DFT results

[r2SCAN meta-GGA] MgTi3Pd12 (P4/mmm): hyperbolic bandwidth = 0.00 eV, average interband ε₂ between 800 and 2500 nm = 27